DFT results

## Rh4InSb3 (space group Pm, no. 6)
r²SCAN results
abs. cross section per particle volume (small sphere in water, 400–700 nm): 14 μm²/μm³
abs. cross section per particle volume (small sphere in water, 700–1350 nm): 3.6 μm²/μm³

## Ca2YInO (space group P4/mmm, no. 123)
r²SCAN results
abs. cross section per particle volume (small sphere in water, 400–700 nm): 19 μm²/μm³
abs. cross section per particle volume (small sphere in water, 700–1350 nm): 5.1 μm²/μm³

## Au2ZnAl (space group P4mm, no. 99)
r²SCAN results
abs. cross section per particle volume (small sphere in water, 400–700 nm): 12 μm²/μm³
abs. cross section per particle volume (small sphere in water, 700–1350 nm): 3.7 μm²/μm³

## SrPd2Si2 (space group P4/nmm, no. 129)
r²SCAN results
abs. cross section per particle volume (small sphere in water, 400–700 nm): 39 μm²/μm³
abs. cross section per particle volume (small sphere in water, 700–1350 nm): 4.1 μm²/μm³

## Sr3Mg2Al4 (space group C2/m, no. 12)
r²SCAN results
abs. cross section per particle volume (small sphere in water, 400–700 nm): 20 μm²/μm³
abs. cross section per particle volume (small sphere in water, 700–1350 nm): 6.5 μm²/μm³

## Ca2Ag3ZnAl4 (space group P-4m2, no. 115)
r²SCAN results
abs. cross section per particle volume (small sphere in water, 400–700 nm): 26 μm²/μm³
abs. cross section per particle volume (small sphere in water, 700–1350 nm): 4.4 μm²/μm³

## BaAu4SnSb2 (space group P4/mmm, no. 123)
r²SCAN+rVV10 results
abs. cross section per particle volume (small sphere in water, 400–700 nm): 15 μm²/μm³
abs. cross section per particle volume (small sphere in water, 700–1350 nm): 5.2 μm²/μm³

## Sc2Ag4Zn3 (space group Fmmm, no. 69)
r²SCAN results
abs. cross section per particle volume (small sphere in water, 400–700 nm): 23 μm²/μm³
abs. cross section per particle volume (small sphere in water, 700–1350 nm): 5.6 μm²/μm³

## SrAg3Ni4O12 (space group Im-3, no. 204)
r²SCAN+U results
abs. cross section per particle volume (small sphere in water, 400–700 nm): 17 μm²/μm³
abs. cross section per particle volume (small sphere in water, 700–1350 nm): 13 μm²/μm³

## MnPd4In3 (space group P4/mmm, no. 123)
r²SCAN results
abs. cross section per particle volume (small sphere in water, 400–700 nm): 27 μm²/μm³
abs. cross section per particle volume (small sphere in water, 700–1350 nm): 5.4 μm²/μm³

## Sc2RuIn3 (space group P6_3/mmc, no. 194)
r²SCAN results
abs. cross section per particle volume (small sphere in water, 400–700 nm): 16 μm²/μm³
abs. cross section per particle volume (small sphere in water, 700–1350 nm): 4.3 μm²/μm³

## CaSc2Pd4Zn (space group R-3m)
r²SCAN results
abs. cross section per particle volume (small sphere in water, 400–700 nm): 27 μm²/μm³
abs. cross section per particle volume (small sphere in water, 700–1350 nm): 6.7 μm²/μm³